Simulation summary

Q: What does r2SCAN give for slip by 1/2[1-10] on the (110) plane in cubic Pd (No. 225)?
A: The slip vector length is 2.765 Å.

Task: estimate the r2SCAN result for slip by 1/2[1-10] on the (111) plane in cubic BN (No. 216) (shuffle-type slip plane).
Answer: slip vector length 2.552 Å

Q: What does r2SCAN give for slip by 1/2[10-1] on the (111) plane in tetragonal TiAl (No. 123)?
A: The slip vector length is 2.843 Å.

Q: What does r2SCAN give for slip by [100] on (001) in NiSi2 (Fm-3m) (between atomic planes 1.39 Å apart, under 3% tensile strain along the plane's normal, counting the work against that constant stress)?
A: The slip vector length is 5.386 Å.